Computed values

formula, space group, case, functional, remark, phononic thermal conductivity k_ph at 200 K [W/m-K], phononic thermal conductivity k_ph at 400 K [W/m-K], phononic thermal conductivity k_ph at 600 K [W/m-K]
C, Fd-3m, "interstitial Cu, neutral, 1 unpaired electron, 1e20 defects/cm³", PBEsol (partly with r2SCAN force constants) + T-matrix and Boltzmann transport, "the same calculation in r2SCAN missed its lab check; leaves out scattering by the defect's spin or reorientation; rough, as its electronic state depends on the k-points; the force constants are rough", 454, 308, 299
cubic AlSb, -, "nitrogen substituting for antimony (NSb), charge -1, 1 unpaired electron, no free-carrier scattering, 1e20 defects/cm³", PBEsol (partly with r2SCAN force constants) + T-matrix and Boltzmann transport, the same calculation in r2SCAN missed its lab check on dopants that give free carriers; the defect's scattering is probably a little low; leaves out scattering by the defect's spin or reorientation, 25.9, 15.1, 10.7
periclase (MgO), -, "iron in an interstitial position (Fe_i), charge +3, 5 unpaired electrons, no free-carrier scattering, 1e20 defects/cm³", r2SCAN + T-matrix and Boltzmann transport, this method missed its lab check on dopants that give free carriers; the defect's scattering is probably a little low; leaves out scattering by the defect's spin or reorientation, 39.3, 24.2, 17.3
3C-SiC, F-43m, "interstitial P, charge +1, no free-carrier scattering, 1e20 defects/cm³", PBEsol (partly with r2SCAN force constants) + T-matrix and Boltzmann transport, "the same calculation in r2SCAN missed its lab check on dopants that give free carriers; the defect's scattering is probably a little low; may not be converged in the phonon mesh; from a small supercell, whose images affect the defect strongly", 246, 136, 98.6